crystal; case; method; remark; initial-state Ga 1s binding-energy shift (relative to its element's mean in the defect-free film) [eV]; initial-state Ga 1s binding-energy shift (relative to the same atom without the defect) [eV]
amorphous Ga-Zn oxide (Ga:Zn = 5:1); "Ga atom (bonded to 4 O; 3.22 Å from the defect) at an O vacancy with one H 2.1 Å away (charge -1; as H on metal; the missing O was bonded to 3 Ga; the metals nearest to the vacant site are Ga at 1.5 Å, Ga at 1.6 Å, Ga at 2.1 Å, Ga at 3.2 Å and Zn at 3.3 Å)"; r²SCAN; "not checked against measurements; a learned potential made the glass; metals trap two of the electrons; without the cell's charged background, about 0.2 eV higher per unit of positive charge; with the core hole its sign may differ"; 0.12; -0.11
amorphous-phase Ga₂O₃; "Ga atom (bonded to 4 O; 3.62 Å from the defect) at an O vacancy holding one H (charge +1; as H on metal; the missing O was bonded to 3 Ga; nearest metals Ga at 1.9 Å, Ga at 2.0 Å, Ga at 2.4 Å, Ga at 2.8 Å and Ga at 3.6 Å)"; r²SCAN; "not checked against measurements; a learned potential made the glass; without the cell's charged background, about 0.2 eV higher per unit of positive charge; with the core hole its sign may differ"; -0.03; 0.10